DFT results

Crystal  Space group  Case  Functional  Remark  Result
Mg-Ag-Cu compound MgAg2Cu  -  thin (110)-oriented layer, thickness ~11 Å, Cd replacing the outermost Ag atoms  BEEF-vdW  doubtful  work function 4.33 eV
GeSc2Te4  I-4m2  (100) surface, 5.8 Å film  rSCAN  doubtful: it includes the strain energy of another functional's geometry  surface energy 0.19 J/m2
Pt4CoCuAl6  I4/mmm  -  r²SCAN  -  volume 13.6 Å³/atom
In3GaTeSe3  R3m  Sn substituting for Ga, 1 in 4  rVV10  doubtful: the moment doesn't fit the electron count, so bands are partly filled on this k-mesh  net spin moment of the cell 0.618 μB; largest spin moment on one atom 0.094 μB
MgCdSeTe(010)  Cc  film 17.6 angstroms in thickness  HSE06  -  electron affinity 3.69 eV
Hf-Co-Ag compound Hf4CoAg  P4/mmm  (110) slab, film 6.7 angstroms in thickness  r²SCAN  -  net magnetic moment 0.26 μB/atom
ScSH  P-6m2  (11-20) surface, 8.7 Å film  LDA  -  ionization energy 5.34 eV
ordered AlP0.6Sb0.4(100)  Imm2  film 4.1 angstroms in thickness  PBEsol  -  surface energy 0.64 J/m2
beryllium tin antimonide BeSnSb2  I-42d  (110) slab, film 14.9 angstroms in thickness  r²SCAN  -  surface energy 0.70 J/m2
Pb4SnSSe4(010)  C2/m  film 4.3 angstroms in thickness  optB88-vdW  -  electron affinity 3.32 eV
tantalum niobium germanide Ta4NbGe  Amm2  -  r²SCAN  -  mean distance from Ta to its 8 nearest neighbours 2.839 Å
Ag-Al compound Ag6Al  I4/mmm  -  PET-MAD-S 1.6 (machine-learned potential)  -  elastic constant C44 45.96 GPa; Poisson's ratio (Hill average) 0.339; longitudinal speed of sound in a polycrystal 3.643 km/s; transverse speed of sound in a polycrystal 1.798 km/s; elastic Debye temperature 233.6 K